Calculations on a scandium–magnesium defect pair (Sc_Si–Mg_Si) in 4H-carborundum (4H polytype, charge +1, spin 2, on the hexagonal site of Si and the quasi-cubic site of Si, about Cs symmetry, nucleus: Mg with 4 C at 2.09 to 2.15 Å, part of the defect, 5.08 Å from the atom with the most spin) with r²SCAN on HSE06 geometries (remark: the ground state is unsure) yield a quadrupole coupling eQVzz/h of ²⁵Mg of -0.91 MHz and a net spin on the atom (in its Voronoi cell) of 0.147 electrons. With RPBE on r²SCAN geometries, we obtain for Au impurity in RuSi (ruthenium monosilicide) (space group Pm-3m, #221) (Δμi ≤ 0 and vacancy E_f ≥ 0 as the only bounds on the rich limits, no limits from other compounds) (remark: the same calculation in r2SCAN missed its lab check; may not be converged with the cell's size; this route is in doubt) an equilibrium activation energy of diffusion by Ru vacancies, from its most stable site (Ru-rich) of 4.80 eV, an equilibrium activation energy of diffusion by Si vacancies, from its most stable site (Ru-rich) of 2.00 eV, an equilibrium activation energy of diffusion by Ru vacancies, from its most stable site (Si-rich) of 3.73 eV and an equilibrium activation energy of diffusion by Si vacancies, from its most stable site (Si-rich) of 2.81 eV. With rev-vdW-DF2, we obtain for a bilayer of H-WSTe (S-W-Te from the bottom) in AbA BcB stacking (stacking sequence read from the bottom up, capital letters denote anions) (remark: not checked against measurements; rough, as the gap is nearly or fully closed) a valence band maximum relative to the vacuum above of -3.406 eV and a conduction band minimum relative to the vacuum above of -3.258 eV. With PBE0-D3(BJ) on r²SCAN+rVV10 geometries, we obtain for the reaction Si-N + H2 → Si-H + H-N of one molecule with one Si-N bond in Hf2Si2O5N2 (amorphous) (a single 1.69 Å bond taken as typical, Si under attack has 2 Si–O and 2 Si–N bonds, leaving N bridges 3 Si with angles of 120° and 151° to the attacked bond) (remark: a learned potential made the glass; the attacked bond doesn't fully break) a theoretical gap of the cell at Γ (at the transition state) of 4.50 eV and a theoretical gap of the cell at Γ (in the product) of 4.75 eV. Calculations on Fe on Zr's site in Pb2ZrTiO6 (space group R3m) with DFT-r2SCAN yield a Bader charge of the Fe atom (defect charge +1) of 1.94 e, a Bader charge of the Fe atom (defect charge -1) of 1.81 e and a Bader charge of the Fe atom (defect charge -2) of 1.48 e. With optB88-vdW//rev-vdW-DF2, we obtain for O* on Mo(110) at an acac* precoverage of 2.3 nm⁻² (1.75 nm² cell, acac: acetylacetonate) (remark: the same calculation in rev-vdW-DF2 missed its lab check on clean surfaces; the layer has a lower arrangement that the search missed; the clean surface's cell may differ in width) a change in adsorption energy from the clean surface (positive if weaker) of 0.16 eV. Calculations on the etch step *Hf + *OH + HF(g) + NH3(g) → *Hf-F + H2O(g) + NH3(g) (HF turning OH into H2O, with NH3 as the proton's relay) on a-HfO2 surface, OH coverage 6.7 nm⁻² (surface unit cell of 1.19 nm²) with HSE06-D3(BJ)//r²SCAN+rVV10 (remark: not checked against measurements; one patch of a glass that a learned potential made; the product is barely a minimum) yield a reaction energy (from the separated reactants to the adsorbed products, before desorption) of -1.52 eV. With r²SCAN+rVV10, we obtain for the reaction Si-N + H2S → Si-SH + H-N of one molecule with one Si-N bond in Si2N2O (amorphous) (at one 1.87 Å bond picked for a low transition state and for a low product, with the attacked Si bonded to 1 O and 3 N, and the leaving N to 3 Si at angles of 89° and 153° to the bond, at the transition state) (remark: a learned potential made the glass; a higher saddle may lie on the way) a Bader charge of the attacked Si of 3.04 e, a Bader charge of the leaving N of -2.13 e, a Bader charge of the molecule's S of -0.43 e and a Bader charge of the transferred H of 0.26 e. Calculations on an aluminum–aluminum defect pair (Al_Sc–Al_Sc) in bixbyite scandium sesquioxide (charge +1, C1 symmetry, atom: the defect's Al with the shorter distance to its nearest O, with 5 O as neighbours) with DFT-r2SCAN yield a single-atom (Einstein) wavenumber (stiffest axis, with all other atoms held) of 429 cm-1, a single-atom (Einstein) wavenumber (middle axis, with all other atoms held) of 390 cm-1 and a single-atom (Einstein) wavenumber (softest axis, with all other atoms held) of 366 cm-1. Calculations on polar orthorhombic (Pca21) Hf0.5Zr0.5O2 with Mg on 6.25% of the cation sites and compensating vacancies on 3.12% of the O sites ((001) film at +2% biaxial strain, one quasi-random Hf15Zr15Mg2O62 cell, lowest unconstrained path found for polarization reversal in 32 formula units) with DFT (LDA) (remark: not checked against measurements) yield a switching barrier of 22.2 meV per formula unit. With harmonic transition-state theory on optB88-vdW//rev-vdW-DF2, we obtain for the surface reaction SiH2I2(ad) → SiH2I(ad) + I(ad) on the Si termination of tetragonal WSi2(112) in the presence of preadsorbed Si (14.5 atoms per nm²) (1.24 nm² surface supercell) (remark: the same calculation in rev-vdW-DF2 missed its lab check on clean surfaces' barriers; the surface itself rearranges; the layer rearranges into a lower form than its reference; an adsorbed state may be short-lived; the barrier may be far too high, as the path may not begin at the reactant's lowest pose; the search may have missed a lower arrangement of the layer) a log10 of the forward rate constant in s⁻¹ (200 °C) of 8.2, a log10 of the forward rate constant in s⁻¹ (300 °C) of 8.9 and a log10 of the forward rate constant in s⁻¹ (400 °C) of 9.4. With PBEsol on HSE06 geometries, we obtain for a zirconium–titanium defect pair (Zr_Al–Ti_Al) in wurtzite aluminium nitride (space group P63mc, #186) (charge +1, spin 1/2, about Cs symmetry, nucleus: Zr with 5 N at 2.03 to 2.87 Å, part of the defect, 3.12 Å from the atom with the most spin) (remark: hardly checked against measurements for such a metal; the isotropic part is numerically unsure by about 3 MHz; the isotropic part lacks core polarization) an isotropic ⁹¹Zr hyperfine coupling a of 12.7 MHz. Calculations on the O atom (of those within 4 Å) whose 1s level changes most at an O vacancy (charge 0) in a-InGaZnO (In:Ga:Zn = 1:2:1) with DFT-r2SCAN (remark: such values missed their lab check; a learned potential made the glass; some sites include a lasting rearrangement of the glass) yield a size of the quadrupole coupling C_Q of ¹⁷O (mean over 32 sites) of 4.92 MHz, a size of the quadrupole coupling C_Q of ¹⁷O (lowest of 32 sites) of 1.77 MHz, a size of the quadrupole coupling C_Q of ¹⁷O (highest of 32 sites) of 7.43 MHz, a scatter (1σ) of the size of the quadrupole coupling C_Q of ¹⁷O (over 32 sites) of 1.35 MHz, a size of the quadrupole coupling C_Q of ¹⁷O (mean over the 7 sites where it's bonded to 2 Ga and 1 Zn) of 5.44 MHz and a size of the quadrupole coupling C_Q of ¹⁷O (mean over the 3 sites where it's bonded to 2 In and 1 Ga) of 5.04 MHz. With rev-vdW-DF2, we obtain for the I adatom on C-precovered, Al-terminated Al3Ta(110) (8.6 C/nm²) (1.4 nm² surface supercell) (remark: this method missed its lab check on clean surfaces; the surface itself rearranges; the layer rearranges into a lower form than its reference; the layer has a lower arrangement that the search missed; may include a further rebuilding of the surface) an adsorption energy (negative if bound) of -3.78 eV. Calculations on SiH4* + I* → SiH3* + HI* on TaSi2(10-12) (Si termination, precovered with 6.5 I per nm²) (1.53 nm² surface supercell) with harmonic transition-state theory on RPBE//rev-vdW-DF2 (remark: the surface itself rearranges; an adsorbed state may be short-lived; the layer rearranges into a higher form than its reference, and a lower one may exist; the barrier may be far too high, as the path may not begin at the reactant's lowest pose; the search may have missed a lower arrangement of the layer) yield a log10 of the backward rate constant in s⁻¹ (300 °C, per site at unit coverages) of 0.8. Calculations on Fe-substituted AlN in the rocksalt structure (Fe cation-site fraction 4.17%) (cell and ions relaxed to zero stress, single Al46Fe2N48 SQS cell) with r²SCAN+rVV10 yield a volume per cation site of 16.55 Å³ and a net spin moment of the cell (from a start with parallel spins) of 2 μB. With r²SCAN ΔSCF on r²SCAN+rVV10 geometries, we obtain for a C atom (in a molecule with no bond to the surface; bonded to 3 H and N; one of 6 alike) of intact adsorbed ZrCp(NMe2)3 on (101) face of alpha-cristobalite SiO2 with 2.4 O-bound trimethylsilyl groups and 2.4 OH groups per square nanometre (coverage 0.61 × 10¹⁴ cm⁻²) (remark: its lab check passed, but had no case like this; one of several forms of this termination) a core-level C 1s binding energy (from the vacuum level of the adsorbate-free surface, calibrated to one measured line) of 289.97 eV. Calculations on Ge in place of one Ta atom 0.6 Å below the N-terminated ε-TaN(10-11) surface (Ge relaxes off the site) with rev-vdW-DF2 yield a distance from Ge to the nearest Ta of 2.81 Å. Calculations on a C vacancy near the interface of nitrided SiO2 on the polar faces of 4H-SiC (3.2 Å into the 4H-SiC from interface 2, the C face, (000-1), of 4H-SiC against nitrided SiO2, at a site bonded to 4 Si, Fermi level at the VBM of 4H-SiC, against graphite) with HISS (remark: one site in one model; includes a wider rearrangement of the stack; the carrier is trapped on other atoms nearby; involves a charge that breaks a bond of the interface's own; not checked against measurements) yield a formation energy (charge +1) of 2.13 eV and a formation energy (charge 0) of 3.81 eV. Calculations on H3O⁺-assisted cleavage of the Ti–O bond by HF in water for the Ti(OH)3-OTi(OH)3 cluster model of TiO2 (alternative to the lowest reaction path found, bond from metal to entering group formed first, 3 extra explicit waters, c(etchant) = 1 mol/L, etchant fragments already together) with PBE0-D3(BJ)/SMD//B3LYP-D4 (remark: this method missed its lab check; the metal has fewer neighbors than in many solids, so may react far more easily than its film; the metal may hold too few waters; ωB97M-V's barriers on metals are below measured ones; forms with a further bridge, which can be much lower, were left out) yield a Gibbs energy barrier at 25 °C (largest rise from the reactants or any minimum reached first) of 54.8 kJ/mol. With rev-vdW-DF2, we obtain for the reaction Hf(cyclo[CCHCHCHCH])Cl3* → HfCl3* + cyclo[CCHCHCHCH]* on Hf/N-terminated HfN(100) (remark: this method missed its lab check) an activation barrier from the adsorbed reactant of 2.35 eV. Calculations on the reaction N2H4* → NH2NH* + H* on Ru(0001) precovered with 1.9 chd per nm² (1.59 nm² cell, chd: 1,3-cyclohexadiene) with harmonic transition-state theory on RPBE//rev-vdW-DF2 yield a log10 of the forward rate constant in s⁻¹ (200 °C) of 7.5, a log10 of the forward rate constant in s⁻¹ (300 °C) of 8.6, a log10 of the forward rate constant in s⁻¹ (400 °C) of 9.3 and a log10 of the backward rate constant in s⁻¹ (300 °C, per site at unit coverages) of 1.0. Calculations on a nitrogen–fluorine defect pair (N_O–F_O) in monoclinic zirconium(IV) oxide (charge +1, spin 1/2, on the O site with 3 Zr at a mean 2.09 Å and the O site with 3 Zr at a mean 2.09 Å, about C1 symmetry, nucleus: Zr with 5 O at 2.04 to 2.23 Å, 1 F at 2.20 Å and 1 N at 2.20 Å, 2.2 Å from the atom with the most spin) with r²SCAN on HSE06 geometries (remark: this charge is never the stable one; the isotropic part lacks core polarization; in a test radical the isotropic part was over 25% off the all-electron value) yield an axial ⁹¹Zr hyperfine coupling b (A∥ = a + 2b) of 0.56 MHz. With DFT-PBEsol, we obtain for the (30-34) surface plane of Co (cobalt metal) (space group P63/mmc, #194) (miscut from (10-11), no reconstruction, short first interlayer spacing on the terrace, lowest-energy step-edge termination (PBEsol), minimum coordination number 7 at Co) (remark: not checked against measurements) a work function of 4.8 eV. Experimentally, Co (phase not stated) has a work function of 5 eV (clean surface in vacuum).